DFT results

tetragonal Au2 Hf1 (space group I4/mmm)
functional: PET-OMat-S (machine-learned potential)
heat of formation: -0.61 eV/atom

monoclinic P6 Pt1 Sr1 (space group C2/m)
functional: LDA
remark: doubtful: it includes the strain energy of another functional's geometry
heat of formation: -0.46 eV/atom

rhombohedral Se6 Sn2 Ti1 (space group R3̄)
functional: OFR2
remark: doubtful: it includes the strain energy of another functional's geometry
heat of formation: -0.61 eV/atom

CoNiAl5 (space group R3m)
functional: PET-OMat-S (machine-learned potential)
bulk modulus: 109 GPa